compound  space group  system  theory  formation energy [eV]
HfZrO$_4$  I4$_1$/a, no. 88  neutral vacancy on the O sublattice (V$_{\mathrm{O}}$), 24-atom cell, μ$_i$ = μ$_i$(pure element)  SevenNet-0 (machine-learned potential)  6.36